We ran r²SCANh on Nb₃Ta₃AsP₅ (No. 8) (remark: doubtful: it includes the strain energy of another functional's geometry) and found that its mixing energy relative to TaNbP₂ and TaNbAs₂ in the Cm structure is 6.989 meV atom⁻¹.
When ordered Ta₀.₅Nb₀.₅As₀.₅P₀.₅ (No. 8) is calculated with r2SCAN, the mixing energy relative to TaNbP₂ and TaNbAs₂ in the Cm structure is 8.634 meV atom⁻¹.